Computed values

DD-r²SCAN run on cubic yttria, Bi substitutional on Y, on the Y site with 6 O neighbours at a mean 2.28 Å, net spin 0 μB at charge +2 and 1 μB at charge +1 (remark: one charge is never the lowest (negative U)) finished: transition level ε(2+/+) measured from the VBM = 2.68 eV, transition level ε(2+/+) measured down from the CBM = 4.13 eV
r²SCAN with HSE06 band edges run on cubic MgZn7Se8 (F-43m, cubic), interstitial Mn atom, an ordered alloy (remark: a lower state may be missing; less sure for a partly filled d or f shell; the host's gap may be too narrow) finished: transition level ε(2+/+) measured from the VBM = 1.82 eV, transition level ε(2+/+) measured down from the CBM = 0.68 eV
HSE06 hybrid DFT run on zinc-blende GaAs (F-43m), Fe on Ga's site, in its lowest form at each charge finished: transition level ε(0/−) measured from the VBM = 0.34 eV, dε(0/-1)/dP, referenced to the VBM = 7 meV/GPa, pressure coefficient of E_C − ε(0/-1) = 110 meV/GPa; vs observed: GaAs (F-43m): defect level above the valence band = 0.49 eV (for Fe, acceptor (-/0), substitutional on cation site)
DD-RSH-CAM run on orthorhombic tantalum(V) nitride, Mn substitutional on Ta, on the 8f site with 6 N neighbours at a mean 2.09 Å (remark: less sure for a partly filled d or f shell; this method missed its lab check) finished: transition level ε(+/−) measured from the VBM = 0.25 eV, transition level ε(+/−) measured down from the CBM = 2.06 eV
DD-RSH-CAM run on cubic STO, Mo substitutional on Sr (remark: a less sure level; not converged with the cell's size; less sure for a partly filled d or f shell) finished: transition level ε(+/0) measured from the VBM = 3.89 eV, transition level ε(+/0) measured down from the CBM = 0.38 eV
HSE06 hybrid DFT run on c-boron nitride, Cu substitutional on B, net spin 1 μB at charge -1 and 0 μB at charge -2 finished: transition level ε(−/2−) measured from the VBM = 3.76 eV, transition level ε(−/2−) measured down from the CBM = 2.03 eV
DD-RSH-CAM run on cubic Ga7AlAs8 (F-43m, cubic), interstitial Fe atom, an ordered alloy (remark: a lower state may be missing; spin-orbit coupling matters here, and is left out; less sure for a partly filled d or f shell; this method missed its lab check) finished: transition level ε(2+/+) measured from the VBM = 0.75 eV, transition level ε(2+/+) measured down from the CBM = 0.96 eV
HISS run on m-zirconium dioxide, interstitial C atom, net spin 0 μB at charge 0 and 1 μB at charge -1, in a metastable form at charge 0 (remark: one charge is never the lowest (negative U); this method missed its lab check) finished: transition level ε(0/−) measured from the VBM = 4.30 eV, transition level ε(0/−) measured down from the CBM = 1.83 eV
r²SCAN with HSE06 band edges run on monoclinic ScAl7N8 (Cm, monoclinic), Pt substitutional on Sc, an ordered alloy (remark: spin-orbit coupling matters here, and is left out; less sure for a partly filled d or f shell; the host's gap may be too narrow) finished: transition level ε(2+/+) measured from the VBM = 1.20 eV, transition level ε(2+/+) measured down from the CBM = 4.15 eV, transition level ε(+/0) measured from the VBM = 2.00 eV, transition level ε(+/0) measured down from the CBM = 3.35 eV, transition level ε(0/−) measured from the VBM = 3.12 eV, transition level ε(0/−) measured down from the CBM = 2.23 eV
HSE06 hybrid DFT run on cubic lanthana (Ia-3, cubic), N substitutional on O (remark: r2SCAN misplaces the host's 4f levels; the host's gap may be too narrow; not checked against measurements) finished: transition level ε(2+/0) measured from the VBM = 1.88 eV, transition level ε(2+/0) measured down from the CBM = 3.07 eV, transition level ε(0/−) measured from the VBM = 2.21 eV, transition level ε(0/−) measured down from the CBM = 2.74 eV
HISS run on beta-silicon nitride, defect pair of a Ge substitutional on Si and a P substitutional on Si, net spin 1 μB at charge -2 and 0 μB at charge -3 (remark: it has rearranged away from the named sites; one charge is never the lowest (negative U); the pair isn't bound at some charges; this method missed its lab check) finished: transition level ε(2−/3−) measured from the VBM = 5.26 eV, transition level ε(2−/3−) measured down from the CBM = 1.37 eV
HSE06 hybrid DFT run on monoclinic IGZO (InGaZnO4) (P2/m, monoclinic), defect pair of a N substitutional on O and an interstitial H atom, with its cations ordered, on the O site with 2 Ga + 2 Zn neighbours at a mean 2.03 Å, net spin 1 μB at charge +1 and 0 μB at charge 0, in a metastable form at charge +1 (remark: one charge is never the lowest (negative U); the pair isn't bound at some charges) finished: transition level ε(+/0) measured from the VBM = 0.21 eV, transition level ε(+/0) measured down from the CBM = 2.81 eV
r²SCAN+rVV10 on r²SCAN geometries run on interstitial Ti atom in porous organosilicate glass (SiCOH) with two methyls per three Si atoms, mean over cells' lowest sites (remark: not checked against measurements; the glass is a bond-switching model) finished: transition level ε(2+/+) measured from the VBM = 2.52 eV, transition level ε(+/0) measured from the VBM = 3.60 eV
DD-r²SCAN run on α-quartz SiO2 (P3221), Mg on Si's site next to a vacancy of O, net spin 0 μB at charge 0 and 1 μB at charge -1, in a metastable form at charge 0 (remark: it has rearranged away from the named sites) finished: transition level ε(0/−) measured from the VBM = 5.84 eV, transition level ε(0/−) measured down from the CBM = 4.74 eV
r2SCAN meta-GGA run on orthorhombic hafnia (HfO2) (Pca21, orthorhombic), N substitutional on O, on the O site with 3 Hf neighbours at a mean 2.10 Å, net spin 1 μB at charge +4 and 0 μB at charge +3 (remark: it has rearranged away from the named sites; one charge is never the lowest (negative U); this method missed its lab check) finished: transition level ε(4+/3+) measured from the VBM = 0.20 eV, transition level ε(4+/3+) measured down from the CBM = 4.74 eV
r2SCAN meta-GGA run on cubic aluminum arsenide, As vacancy, net spin 0 μB at charge +1 and 1 μB at charge 0 (remark: one charge is never the lowest (negative U); this method missed its lab check) finished: transition level ε(+/0) measured from the VBM = 1.14 eV, transition level ε(+/0) measured down from the CBM = 0.67 eV
r²SCAN with HSE06 band edges run on monoclinic Al7BN8 (Cm, monoclinic), Mn substitutional on Al, an ordered alloy, on the 4b site with 4 N neighbours at a mean 1.90 Å (remark: less sure for a partly filled d or f shell; the host's gap may be too narrow; this method missed its lab check) finished: transition level ε(2+/+) measured from the VBM = 1.64 eV, transition level ε(2+/+) measured down from the CBM = 3.44 eV, transition level ε(+/0) measured from the VBM = 1.89 eV, transition level ε(+/0) measured down from the CBM = 3.20 eV, transition level ε(0/−) measured from the VBM = 2.63 eV, transition level ε(0/−) measured down from the CBM = 2.45 eV
HSE06 hybrid DFT run on wurtzite gallium nitride, defect pair of a Be substitutional on Ga and a P substitutional on N, in its lowest form at each charge (remark: not checked against measurements) finished: transition level ε(0/−) measured from the VBM = 1.17 eV, dε(0/-1)/dP, referenced to the VBM = 6 meV/GPa, pressure coefficient of E_C − ε(0/-1) = 32 meV/GPa
HSE06 hybrid DFT run on cubic Mg3CdTe4 (P-43m, cubic), Re substitutional on Cd, an ordered alloy (remark: spin-orbit coupling matters here, and is left out; less sure for a partly filled d or f shell; the host's gap may be too narrow) finished: transition level ε(2+/+) measured from the VBM = 0.36 eV, transition level ε(2+/+) measured down from the CBM = 2.39 eV, transition level ε(+/0) measured from the VBM = 0.90 eV, transition level ε(+/0) measured down from the CBM = 1.85 eV
HISS run on monoclinic gallium(III) oxide, defect pair of a S substitutional on O and a Ga vacancy, on the Ga site with 4 O neighbours at a mean 1.84 Å and the O site with 3 Ga neighbours at a mean 1.87 Å, net spin 0 μB at charge +3 and 1 μB at charge +2 (remark: it has rearranged away from the named sites; the same atoms are lower as another defect; one charge is never the lowest (negative U); this method missed its lab check) finished: transition level ε(3+/2+) measured from the VBM = 4.15 eV, transition level ε(3+/2+) measured down from the CBM = 1.24 eV
r²SCAN+rVV10+SOC run on substitutional Co on the Mo site with an adjacent H adatom in freestanding single-layer 2H-MoS2 (remark: such values missed their lab check) finished: transition level ε(2+/+) measured from the VBM = -0.68 eV, transition level ε(2+/+) measured down from the CBM = 2.41 eV, CTL (+2/+1) w.r.t. vacuum = -6.81 eV, transition level ε(+/0) measured from the VBM = 0.28 eV, transition level ε(+/0) measured down from the CBM = 1.45 eV, CTL (+1/0) w.r.t. vacuum = -5.85 eV
HISS run on corundum (aluminum oxide), Tc substitutional on Al, net spin 1 μB at charge +3 and 2 μB at charge +2 (remark: this method missed its lab check) finished: transition level ε(3+/2+) measured from the VBM = 0.47 eV, transition level ε(3+/2+) measured down from the CBM = 8.97 eV
DD-r²SCAN run on 4H-silicon carbide, defect pair of a Be substitutional on Si and an interstitial F atom, in its lowest form at each charge (remark: the pair may not be bound; its two charges lie on unlike sites or axes; not checked against measurements) finished: transition level ε(−/3−) measured from the VBM = 2.89 eV, dε(-1/-3)/dP, referenced to the VBM = 4 meV/GPa, pressure coefficient of E_C − ε(-1/-3) = -1 meV/GPa
r²SCAN+rVV10 run on Nb on Pt's site in free-standing monolayer 1T-PtS2 (remark: such values missed their lab check) finished: transition level ε(+/0) measured from the VBM = 0.98 eV, transition level ε(+/0) measured down from the CBM = 1.08 eV, CTL (+1/0) w.r.t. vacuum = -5.70 eV, transition level ε(0/−) measured from the VBM = 2.25 eV, transition level ε(0/−) measured down from the CBM = -0.18 eV, CTL (0/-1) w.r.t. vacuum = -4.43 eV
G₀W₀@r²SCAN + r²SCAN relaxation energies run on Si2CN4 (Aea2), Be on C's site (remark: the host's gap may be too narrow; not converged with the cell's size; not checked against measurements) finished: transition level ε(−/2−) measured from the VBM = 3.65 eV
HSE06 hybrid DFT run on orthorhombic PZO (PbZrO3) (Pbam, orthorhombic), B substitutional on Zr (remark: the host's gap is unsure; not checked against measurements) finished: transition level ε(+/−) measured from the VBM = 0.68 eV, transition level ε(+/−) measured down from the CBM = 3.25 eV
DD-RSH-CAM run on tetragonal PTO (P4mm, tetragonal), vanadium substitutional on Pb (remark: less sure for a partly filled d or f shell; this method missed its lab check) finished: transition level ε(3+/+) measured from the VBM = 0.92 eV, transition level ε(3+/+) measured down from the CBM = 2.94 eV, transition level ε(+/0) measured from the VBM = 2.65 eV, transition level ε(+/0) measured down from the CBM = 1.21 eV, transition level ε(0/−) measured from the VBM = 2.99 eV, transition level ε(0/−) measured down from the CBM = 0.87 eV
HSE06 hybrid DFT run on MgO (Fm-3m), vacancy of Mg, net spin 1 μB at charge -1 and 0 μB at charge -2 finished: transition level ε(−/2−) measured from the VBM = 1.06 eV, transition level ε(−/2−) measured down from the CBM = 5.48 eV
DD-r²SCAN run on HZO (HfZrO4) (Pc, monoclinic), defect pair of a La substitutional on Hf and an Y substitutional on Zr, an ordered alloy, in its lowest form at each charge (remark: the pair may not be bound; not checked against measurements) finished: transition level ε(0/2−) measured from the VBM = 1.36 eV, dε(0/-2)/dP, referenced to the VBM = 5 meV/GPa, pressure coefficient of E_C − ε(0/-2) = 9 meV/GPa
HSE06 hybrid DFT run on MgAl2O4 spinel (Fd-3m), K on Al's site (remark: a charge may not be stable; the host's gap may be too narrow) finished: transition level ε(2+/+) measured from the VBM = 0.11 eV, transition level ε(2+/+) measured down from the CBM = 7.07 eV
r2SCAN meta-GGA run on cubic scandia, Sc vacancy, on the Sc site with 6 O neighbours at a mean 2.12 Å, net spin 0 μB at charge +1 and 1 μB at charge 0 (remark: the spin is unsure; may be a broken-symmetry spin state; this method missed its lab check) finished: transition level ε(+/0) measured from the VBM = 0.25 eV, transition level ε(+/0) measured down from the CBM = 4.19 eV
PBEsol on r²SCAN geometries run on Mo atom inserted into amorphous Ga2O3, mean over cells' lowest sites (remark: not checked against measurements; a learned potential made the glass; charge or spin leaves the guest in some cells; this method may prefer other sites) finished: transition level ε(5+/4+) measured from the VBM = 0.77 eV